V_Ga near the interface of pseudomorphic Al0.25Ga0.75N on GaN(0001), 3.6 Å into the GaN from interface 1, the Ga face, (0001), of GaN against Al0.25Ga0.75N, at a site bonded to 4 N / HSE06 hybrid DFT (remark: one site in one model; a metastable level; the defect moves or rebonds away from this site; this method missed its lab check; includes rebonding) / ET,vert(+3→+2) − EV(GaN) 2.08 eV / relaxation energy after the vertical transition from charge +3 to +2 1.15 eV / ET,vert(+2→+3) − EV(GaN) -0.22 eV / relaxation energy after the vertical transition from charge +2 to +3 1.15 eV / configuration coordinate displacement ΔQ for the +3/+2 transition 14.3 amu^½ Å